Within r²SCAN+rVV10, perovskite-phase BaTiO3 with Nd occupying 4 of the Ba sites and Al occupying 4 of the Ti sites in 8 formula units (single SQS, unstressed, space group Cc (No. 9)) (remark: not checked against measurements) is found to have a mean distance between barium and its coordinating neighbours of 2.781 Å, a minimum Ba bond distance d_min of 2.684 Å, an effective number of nearest neighbors around Ba of 11.6, a maximum displacement of barium atoms from their ideal sites of 0.06 Å, a mean distance between neodymium and its coordinating neighbours of 2.640 Å and a minimum Nd bond distance d_min of 2.523 Å.

Within r²SCAN+rVV10, tetragonal (P42/nmc) Hf0.5Zr0.5O2 with Ba on 3.12% of the cation sites and compensating vacancies on 1.56% of the O sites (clamped to the polar phase's (001) plane at +3% biaxial strain, in its own lowest orientation, one quasi-random Zr16Hf15BaO63 cell) (remark: the tetragonal cell is distorted, and is tetragonal only on average) is found to have an average bond length lav of Ba of 2.643 Å.

perovskite-phase BaTiO3 with 2 neodymium substituted for barium and 1 barium vacancy for every 8 formula units (lowest-energy config. found, stress = 0, SG P4mm) was studied in r²SCAN+rVV10 (remark: not checked against measurements), where its mean distance between barium and its coordinating neighbours equals 2.803 Å, its minimum Ba bond distance d_min equals 2.720 Å, its effective number of nearest neighbors around Ba equals 11.8, its maximum displacement of barium atoms from their ideal sites equals 0.09 Å, its mean distance between neodymium and its coordinating neighbours equals 2.632 Å and its minimum Nd bond distance d_min equals 2.531 Å.